crystal	space group	case	method	remark	result	experiment
Sr2YSbO6	R-3	(11-20) surface, 5.9 Å film	vdW-DF2	-	calculated Eg 2.37 eV	-
LaZn2In	Pmma	-	r²SCAN	-	ΔEf -0.45 eV atom⁻¹	-
hexagonal Zr6RuSn2 intermetallic	No. 189	neutral Zr_Sn center, 27-atom cell, from the pure elements	PET-OMAD-S (machine-learned potential)	-	defect formation energy 1.85 eV	-
rhombohedral KSrBr3 (potassium strontium bromide)	No. 148	neutral v_Sr center, 30-atom cell, from the pure elements	r²SCAN	-	defect formation energy 8.35 eV	-
RbF2	I4/mmm	-	HISS+SOC	-	cell volume per atom 19.1 Å³/atom	-
RbTeF6	-	slab model of the (11-20) surface, about 8 Å thick (on the ordered crystal's own axes), with Cl for the outermost F	PBEsol	doubtful: the average over energy may be far from the value at the Fermi level itself, and can even change the other way	density of states within about 0.2 eV of the Fermi energy 0.680 states/eV per atom	-
Fe4Pd4Ni5	I4/m	-	PBEsol+DMFT	-	maximum dynamically screened moment of a d shell in the paramagnetic state 2.691 μ_B; largest instantaneous d-shell magnetic moment 2.864 μ_B	-
RbK2NbO4	I-42m	(100) surface, 5.9 Å film	PBEsol	-	electron affinity χ 1.18 eV	-
monoclinic Hf5CN4	No. 12	-	SevenNet-l3i5 (machine-learned potential)	-	cell volume per atom 11.9 Å³/atom	-
trigonal UCu2P2 (uranium copper phosphide)	No. 164	(11-20)-oriented surface, 3.8 Å film	r²SCAN	-	density of states within about 0.2 eV of the Fermi energy 0.505 states/eV per atom; near-EF spin polarization 44.54 %; maximum local spin moment 2.167 μ_B	-
(11-20)-oriented rhombohedral SnGe4Se2Te3 surface	No. 160	6.2 Å film	r2SCAN+SOC	doubtful: it includes the strain energy of another functional's geometry	surface energy σ 0.31 J m⁻²	-
Ga6PAs5	C2	-	r²SCAN	-	unit-cell parameter a 12.59 Å; unit-cell parameter b 5.625 Å; c lattice constant 7.968 Å	-
(001)-oriented scheelite-type ZnSrF4 surface	-	11.6 Å film	LDA	-	electron affinity χ 3.64 eV	-
Mg2Zn5FeSe4Te4	P3m1	far pair	r²SCAN	-	unit-cell parameter a 8.411 Å; c lattice constant 13.98 Å; shortest Fe–Fe distance 6.317 Å	-
3C-AlN	-	Cr_Al center, 1 in 27	vdW-DF-cx	doubtful	calculated widest band gap in the vicinity of the Fermi level 1.501 eV	undoped AlN (zincblende, F-43m): band gap 5.4 eV (indirect)
rhombohedral Sc8As3PSe4	No. 166	Cl_Se center (site 1 of 2), 1 in 8	rVV10	-	density of states within about 0.4 eV of the Fermi energy 0.452 states/eV per atom	-
PdPtGe	P63mc	-	PBEsol	-	incompressibility 172 GPa	-
Pd2Cu7	P-31m	-	r²SCAN	-	density of states within about 0.2 eV of the Fermi energy 0.344 states/eV per atom	-
GeSiC2	Ama2	(100) surface, 7.9 Å film	rMS-RPBEl	-	calculated Eg 0.23 eV	-
rhombohedral TiTaV2O6 (titanium tantalum vanadium oxide)	No. 146	Mo_V center (site 1 of 2), 1 in 8	rMS-RPBEl	doubtful: the average over energy may be far from the value at the Fermi level itself, and can even change the other way	density of states within about 0.4 eV of the Fermi energy 0.304 states/eV per atom	-
monoclinic CsAg3Se2 (cesium silver selenide)	No. 12	(100)-oriented surface, 22.8 Å film	LDA	-	vacuum work function 4.03 eV	-
monoclinic AuO (gold oxide)	No. 14	(110)-oriented surface, 10.9 Å film	WC	-	vacuum work function 6.21 eV	-
In2CrMnO6	P1	-	r²SCAN	-	unit-cell parameter a 5.176 Å; unit-cell parameter b 5.298 Å; c lattice constant 5.428 Å	-
(010)-oriented orthorhombic SnPb4S4Se surface	No. 44	8.9 Å film	HISS+SOC	-	calculated Eg^dir 1.083 eV	-